DFT results

K9Y3Si12O32F2 (#2) by r2SCAN → single-crystal elastic constant C24 12.3 GPa, single-crystal elastic constant C25 1.2 GPa, single-crystal elastic constant C26 -6.6 GPa, single-crystal elastic constant C34 10.0 GPa, single-crystal elastic constant C35 -7.6 GPa, single-crystal elastic constant C36 2.1 GPa
MnIr5 (Cm) by r2SCAN → single-crystal elastic constant C46 24.2 GPa